We ran ωB97M-V//r²SCAN+rVV10 on the reaction Mo(CO)2(NO)* + H2 → Mo(CO)(NO)(H2)* + CO on methylated amorphous SiO2 (a model of SiOCH), with 2.8 Si-CH3 and 1.4 OH per nm², carrying the product of O-H* + Mo(MeCp)(CO)2(NO) → O-Mo(CO)2(NO)* + MeCpH (1.45 nm² cell) (remark: not checked against measurements; a lower path may exist; one patch of a glass that a learned potential made; the slab may have a lower form) and found that its activation barrier relative to the adsorbed state is 1.55 eV and its ΔE‡ relative to the separated reactants is 1.49 eV.
We ran rev-vdW-DF2//r²SCAN+rVV10 on the reaction Mo(MeCp)(CO)2(NO) → Mo(MeCp)(CO)2(NO)* (between the inhibitors; Mo(MeCp)(CO)2(NO) = dicarbonyl(methylcyclopentadienyl)(nitrosyl)molybdenum) at a full inhibitor layer of butanethiol (bound by BuSH → C4H9S* + ½ H2; 6.1 per nm²), less one molecule per cell, on W (110), bare (1.48 nm² cell) (remark: not checked against measurements; the reference layer relaxed to a lower form) and found that its ΔE_rxn (separated reactants → adsorbed products) is -1.58 eV.
We ran transition-state theory on r²SCAN+rVV10 on the reaction Ru(tmm)(CO)3 → Ru(tmm)(CO)2* + CO* (Ru(tmm)(CO)3 = tricarbonyl(trimethylenemethane)ruthenium) at a full inhibitor layer of 1-hexene (bound by BuCHCH2 → C6H11* + ½ H2; 2.7 per nm²) on Cu (111), bare (1.48 nm² cell, gas at 10 Pa) (remark: not checked against measurements; from a constrained structure, not a true saddle; the inhibitors move aside, over an unknown barrier; the top may be a constrained point on the way into the layer; with estimated vibrations) and found that its activation energy of the reaction from the adsorbed state, from the local Arrhenius slope at 250 °C is 0.94 eV, its log10 of the pre-exponential factor for the reaction from the adsorbed state in s⁻¹ at 250 °C is 12.1, its decadic logarithm of the rate coefficient in s⁻¹ for reaction out of the adsorbed state at 250 °C is 3.0, its log10 kr (reverse reaction, kr in s⁻¹) at 250 °C is 4.2 and its log10(r_fwd / s⁻¹) per site at 250 °C, reverse reaction neglected is -4.2.
We ran r²SCAN+rVV10 on the reaction Ru(tmm)(CO)3 → Ru(tmm)(CO)2* + CO* (Ru(tmm)(CO)3 = tricarbonyl(trimethylenemethane)ruthenium) at a full inhibitor layer of CF3C2H4SH (bound by CF3C2H4SH → C3H4SF3* + ½ H2; 5.7 per nm²), less one molecule per cell, on Ru (0001), bare (1.57 nm² cell) (remark: the inhibitors move aside, over an unknown barrier; the reference layer relaxed to a lower form) and found that its Bader net atomic charge of the reacting C at the saddle point is 0.69 e.
When tricarbonyl(trimethylenemethane)ruthenium adsorbed on a full inhibitor layer of 1,3-dimethylimidazol-2-ylidene (bound by IMe → C5H7N2* + ½ H2; 3.4 per nm²) on TiN(100) (clean surface) (1.78 nm² cell) is calculated with r²SCAN+rVV10 (remark: its electronic state is in doubt), the shortest C–H distance between the molecule and an inhibitor (C in the molecule, H in the inhibitor) is 2.58 Å, the height of the precursor's Ru relative to the undisturbed layer's topmost non-H atom is 1.7 Å and the adsorbate net charge from Bader analysis is -0.18 e.
When the reaction C2H3O2* + H2O → AcOH + OH* at a full inhibitor layer of acetic acid (bound by AcOH + OH* → C2H3O2* + H2O; 6.7 per nm²) on amorphous HfO2 surface with an OH density of 6.7 nm⁻² (1.19 nm² cell, gas at 10 Pa) is calculated with transition-state theory on HSE06-D3(BJ)//r²SCAN+rVV10 (remark: r2SCAN+rVV10 missed its lab check on layers' densities and losses; one patch of a glass that a learned potential made; with estimated vibrations), the −kB d ln k_des/d(1/T) of the gaseous product at 250 °C is 0.59 eV and the 250 °C desorption rate constant of the gaseous product, as log10(k/s⁻¹) is 11.3.
When MoO2Cl2 adsorbed on a full inhibitor layer of benzaldehyde (bound by benzaldehyde → C7H5O* + ½ H2; 2.0 per nm²) on bare Mo(110) (1.54 nm² cell) is calculated with r²SCAN+rVV10, the closest Mo···Mo contact between the adsorbed molecule and the surface is 2.86 Å.
We ran r²SCAN+rVV10 on the reaction O-H* + HfCl4 → O-HfCl3* + HCl at a full inhibitor layer of trimethoxy(propyl)silane (bound by Si(nPr)(OMe)3 + H* → SiC5H13O2* + CH4O; 2.0 per nm²) on amorphous WO3 surface bearing 4.1 OH groups per square nanometer, a model of the native oxide on W metal (1.46 nm² cell) (remark: not checked against measurements; a higher saddle may lie on the way; an unconfirmed saddle; one patch of a glass that a learned potential made) and found that its ΔE‡ relative to the separated reactants is 0.19 eV, its activation barrier relative to the adsorbed state is 1.18 eV and its ΔETS = ETS(with inhibitor) − ETS(without inhibitor), best site on each surface is 1.01 eV.